Simulation summary

Au3Ag3O4 (R-3m) by PET-OMat-S (machine-learned potential) (remark: without LO-TO splitting) -> highest zone-center phonon frequency 592 cm⁻¹
Ga2PdCaSi (Imm2) by PET-OMat-S (machine-learned potential) (remark: without LO-TO splitting) -> highest zone-center phonon frequency 333 cm⁻¹